Computed values

GaAgO2 (P63/mmc) (on the lattice of ScAgO2) was studied in PBE, where its mean distance to the nearest neighbour equals 2.117 Å and its mean distance from the Ga site to its 6 nearest neighbours equals 2.108 Å.

CsZn4As3 (#123) (constrained to the RbZn4As3 lattice) was studied in r2SCAN, where its mean distance to the nearest neighbour equals 2.648 Å and its mean distance from the Cs site to its 20 nearest neighbours equals 3.963 Å.

ordered Ba$_{0.5}$Sr$_{0.5}$Ti$_{0.5}$Zr$_{0.5}$O$_3$ (No. 216) (under biaxial strain of -2.4% in the (001) plane, other dimensions fixed) was studied in PBEsol, where its mean distance to the nearest neighbour equals 2.112 Å, its shortest distance from Sr to its first shell of neighbours equals 2.792 Å and its longest distance from Sr to its first shell of neighbours equals 2.827 Å.

AgI$_3$Rb$_2$ (No. 164) (in the K$_2$AgI$_3$ lattice) was studied in r2SCAN, where its mean distance to the nearest neighbour equals 3.313 Å and its mean distance from the Rb site to its 6 nearest neighbours equals 3.517 Å.

Ag$_4$CuInSn$_2$ (No. 6) (under biaxial strain of -3% in the (010) plane, other dimensions fixed) was studied in r2SCAN, where its mean distance to the nearest neighbour equals 2.752 Å, its shortest distance from Cu to its first shell of neighbours equals 2.670 Å and its longest distance from Cu to its first shell of neighbours equals 3.329 Å.

Within PBE, CdMg3O4 (P3m1) (+5.4% shear strain between [0001] and [11-20]) is found to have a mean distance to the nearest neighbour of 2.011 Å, a shortest distance from Mg to its first shell of neighbours of 1.983 Å and a longest distance from Mg to its first shell of neighbours of 2.033 Å.

InSb$_3$Se$_2$Te$_4$ (No. 8) (in the BiSb$_3$Se$_2$Te$_4$ lattice) was studied in PBEsol, where its mean distance to the nearest neighbour equals 2.902 Å and its mean distance from the In site to its 6 nearest neighbours equals 2.994 Å.

Within r2SCAN, a sheet of WMoS2Te2 (+1.2% biaxial strain in its plane) is found to have a mean distance to the nearest neighbour of 2.513 Å, a height between the outermost atoms of 3.629 Å, a shortest distance from W to its first shell of neighbours of 2.393 Å and a longest distance from W to its first shell of neighbours of 2.393 Å.

Within PBE, AlAsInN (No. 25) (under biaxial strain of +1.5% in the (001) plane, other dimensions fixed) is found to have a mean distance to the nearest neighbour of 2.166 Å, a shortest distance from Al to its first shell of neighbours of 1.918 Å and a longest distance from Al to its first shell of neighbours of 1.918 Å.

Within PBE+D3(BJ), HfSe$_4$Sn (No. 164) (in the HfSnS$_4$ lattice) is found to have a mean distance to the nearest neighbour of 2.650 Å and a mean distance from the Se site to its 3 nearest neighbours of 2.650 Å.

orthorhombic tridymite (SiO2) (C2221) (-4.5% uniaxial strain along [010], other dimensions held) was studied in PBE, where its mean distance to the nearest neighbour equals 1.618 Å, its shortest distance from Si to its first shell of neighbours equals 1.612 Å and its longest distance from Si to its first shell of neighbours equals 1.629 Å.

defect chalcopyrite CdGa$_2$Te$_4$ (+1.5% strain along the [001] axis, no transverse cell relaxation) was studied in PBE, where its mean distance to the nearest neighbour equals 2.708 Å, its shortest distance from Cd to its first shell of neighbours equals 2.874 Å and its longest distance from Cd to its first shell of neighbours equals 2.874 Å.

Within PBEsol, Ni$_3$Sn$_4$ (No. 12) (under biaxial strain of +1% in the (001) plane, other dimensions fixed) is found to have a mean distance to the nearest neighbour of 2.586 Å, a shortest distance from Ni to its first shell of neighbours of 2.538 Å and a longest distance from Ni to its first shell of neighbours of 2.751 Å.

Within PBEsol, GeO$_6$Si$_2$ (No. 21) (in the SnSi$_2$O$_6$ lattice) is found to have a mean distance to the nearest neighbour of 1.666 Å and a mean distance from the Ge site to its 4 nearest neighbours of 1.776 Å.

Al$_2$CrMn (No. 225) (in the MnCrGa$_2$ lattice) was studied in LDA, where its mean distance to the nearest neighbour equals 2.522 Å and its mean distance from the Al site to its 8 nearest neighbours equals 2.522 Å.

GePdPt$_3$Si$_3$ (No. 6) (-3.6% strain along the [010] axis, no transverse cell relaxation) was studied in PBEsol, where its mean distance to the nearest neighbour equals 2.434 Å, its shortest distance from Pt to its first shell of neighbours equals 2.417 Å and its longest distance from Pt to its first shell of neighbours equals 2.974 Å.

AlGaO$_3$ (No. 155) (shear strain of +3% between the [11$\bar{2}$0] and [1$\bar{1}$00] directions) was studied in PBEsol, where its mean distance to the nearest neighbour equals 1.881 Å, its shortest distance from O to its first shell of neighbours equals 1.851 Å and its longest distance from O to its first shell of neighbours equals 2.098 Å.

Within r2SCAN, Pb$_3$Si$_7$ (No. 119) (in the Sn$_3$Si$_7$ lattice) is found to have a mean distance to the nearest neighbour of 2.456 Å and a mean distance from the Pb site to its 4 nearest neighbours of 2.786 Å.

Zr2GeSi3 (C2) (on the lattice of Ti2GeSi3) was studied in r2SCAN, where its mean distance to the nearest neighbour equals 2.542 Å and its mean distance from the Zr site to its 10 nearest neighbours equals 2.707 Å.

InN$_7$Sc$_6$ (No. 71) (shear strain of +6.75% between the [100] and [001] directions) was studied in LDA, where its mean distance to the nearest neighbour equals 2.148 Å, its shortest distance from Sc to its first shell of neighbours equals 2.122 Å and its longest distance from Sc to its first shell of neighbours equals 2.348 Å.

SrCaVO4 (I4mm) (+6.75% shear strain between [001] and [110]) was studied in PBE, where its mean distance to the nearest neighbour equals 2.063 Å, its shortest distance from O to its first shell of neighbours equals 1.886 Å and its longest distance from O to its first shell of neighbours equals 2.071 Å.

AsSb$_3$ (No. 8) (under biaxial strain of +1% in the (100) plane, other dimensions fixed) was studied in rVV10, where its mean distance to the nearest neighbour equals 2.785 Å, its shortest distance from As to its first shell of neighbours equals 2.708 Å and its longest distance from As to its first shell of neighbours equals 2.797 Å.

Within r2SCAN, ScAsO4 (I-4m2) (on the lattice of ScSbO4) is found to have a mean distance to the nearest neighbour of 1.757 Å and a mean distance from the As site to its 4 nearest neighbours of 1.703 Å.

Within PBEsol, ordered HfGe$_{0.5}$Si$_{0.5}$Se (No. 115) (in the Hf$_2$GeSiTe$_2$ lattice) is found to have a mean distance to the nearest neighbour of 2.750 Å and a mean distance from the Se site to its 4 nearest neighbours of 2.822 Å.

Within PBEsol, CoTi (No. 221) (in the TiOs lattice) is found to have a mean distance to the nearest neighbour of 2.651 Å and a mean distance from the Co site to its 8 nearest neighbours of 2.651 Å.

ordered In$_{0.125}$Al$_{0.875}$N (No. 8) (in the GaAl$_7$N$_8$ lattice) was studied in PBEsol, where its mean distance to the nearest neighbour equals 1.875 Å and its mean distance from the In site to its 4 nearest neighbours equals 2.063 Å.

N$_6$Nb$_2$Ta$_2$WZr (No. 174) (in the Ta$_2$Nb$_2$MoWN$_6$ lattice) was studied in PBE, where its mean distance to the nearest neighbour equals 2.075 Å and its mean distance from the Zr site to its 6 nearest neighbours equals 2.201 Å.

Within r²SCAN+D3(BJ), ordered GaTe$_{0.25}$Se$_{0.75}$ (No. 164) (shear strain of +6.75% between the [11$\bar{2}$0] and [0001] directions) is found to have a mean distance to the nearest neighbour of 2.466 Å, a shortest distance from Ga to its first shell of neighbours of 2.417 Å and a longest distance from Ga to its first shell of neighbours of 2.603 Å.

HfZr3Cr2N6 (P-3m1) (on the lattice of HfZr3Mo2N6) was studied in PBEsol (remark: doubtful), where its mean distance to the nearest neighbour equals 2.212 Å and its mean distance from the Cr site to its 6 nearest neighbours equals 2.132 Å.

ordered Rb$_{0.5}$Li$_{0.5}$Ta$_{0.5}$Nb$_{0.5}$O$_3$ (No. 146) (in the KLiTaNbO$_6$ lattice) was studied in PBEsol, where its mean distance to the nearest neighbour equals 1.996 Å and its mean distance from the Rb site to its 12 nearest neighbours equals 2.807 Å.

C15 Ru$_2$Th (under biaxial strain of +2% in the (001) plane, other dimensions fixed) was studied in r2SCAN, where its mean distance to the nearest neighbour equals 2.876 Å, its shortest distance from Th to its first shell of neighbours equals 3.177 Å and its longest distance from Th to its first shell of neighbours equals 3.350 Å.

ordered Mg$_{0.5}$Cd$_{0.25}$Zn$_{0.25}$O (No. 156) (under biaxial strain of +3.6% in the (11$\bar{2}$0) plane, other dimensions fixed) was studied in PBE, where its mean distance to the nearest neighbour equals 2.063 Å, its shortest distance from Cd to its first shell of neighbours equals 2.210 Å and its longest distance from Cd to its first shell of neighbours equals 2.322 Å.